{"compound": "hydroxylated monoclinic HfO2(-111), with 2.3 terminal OH and 2.3 bridging OH per nm²", "system": "surface Hf atom (bonded to 6 O, and to N of the adsorbate; 1.8 Å below the adsorbate-free surface's top heavy atom) beside intact adsorbed HNEtMe, coverage 0.76 per nm²", "method": "PBEsol ΔSCF on r²SCAN+rVV10 geometries", "remark": "its lab check passed, but had no case like this; its calibration, in a metal, may not carry over; less sure for a transition metal in a compound", "Hf 4f7/2 BE (vs. E_vac of the adsorbate-free surface, one-point calibration to experiment) [eV]": 21.10}